Simulation summary

Q: What does HSE06 give for SrPd2Al [#59] (remark: doubtful: it includes the strain energy of another functional's geometry)?
A: The formation energy is -0.90 eV/atom.

Task: estimate the HSE06 result for SrNi3O4 [#223] (remark: doubtful: it includes the strain energy of another functional's geometry).
Answer: formation energy -1.52 eV/atom

Task: estimate the MACE-MPA-0 (machine-learned potential) result for ZrTaNb9 [#8].
Answer: formation energy 0.02 eV/atom

Q: What does r2SCAN give for Ti3Ni2AgAl15 [#8]?
A: The formation energy is -0.15 eV/atom.